## MoPoTe (#62)
DFT-r2SCAN results
formation energy per atom: -0.15 eV/atom